First-principles data

ordered SrZr0.5Ti0.5O3 (C2/m)
functional: MACE-MPA-0+D3(BJ) (machine-learned potential)
enthalpy of formation: -3.43 eV per atom

W2MoS5Te (Cm)
functional: HSE06+D3(BJ)
remark: doubtful: it includes the strain energy of another functional's geometry
enthalpy of formation: -0.85 eV per atom

TaNb2N (C2/m)
functional: GGA-PBEsol
enthalpy of formation: -0.71 eV per atom

Cs2ScCl5 (P4/mmm)
functional: r²SCAN+D3(BJ)-ATM+SOC
enthalpy of formation: -2.49 eV per atom

RbMgSbCl6 (P312)
functional: MS-B86bl
enthalpy of formation: -1.43 eV per atom

ScTiRe4 (F-43m)
functional: MACE-MPA-0 (machine-learned potential)
enthalpy of formation: -0.21 eV per atom

AgZrPd2 (P4/mmm)
functional: HSE
remark: doubtful: it includes the strain energy of another functional's geometry
enthalpy of formation: -0.64 eV per atom

LaYGa2 (P4/mmm)
functional: PET-OMat-S (machine-learned potential)
enthalpy of formation: -0.59 eV per atom

RbNaTeBr4Cl2 (C2)
functional: PET-OMAD-S+D3(BJ) (machine-learned potential)
remark: doubtful: it relaxed to a cell whose proportions differ from the given one's by over 8%
enthalpy of formation: -1.22 eV per atom

GaNbO4 (gallium orthoniobate) (I-4m2)
functional: optB86b-vdW
enthalpy of formation: -2.37 eV per atom

ScZrP (P4/nmm)
functional: GGA-PBEsol
enthalpy of formation: -1.08 eV per atom

TaMoW6 (P4/mmm)
functional: mBEEF
enthalpy of formation: -0.06 eV per atom